Simulation summary

compound	symmetry	system	method	remark	substitution energy [eV]
SnSSe	P63mc	Cl substituting for S, 1 in 8	rVV10	-	-0.76
MAX-phase V2GaC	-	ruthenium on the vanadium site, 1 out of 16	PET-OMAD-S (machine-learned potential)	-	1.42
In3Ga2AlSb6	Pm	silicon on the antimony site (next to 1 Ga and 3 In), 1 out of 12	DFT (LDA)	doubtful: it includes the strain energy of another functional's geometry	0.91
Nb3S4	P-3m1	zirconium on the niobium site (site 1 of 2), 1 out of 12	DFT (LDA)	doubtful: it includes the strain energy of another functional's geometry	-1.38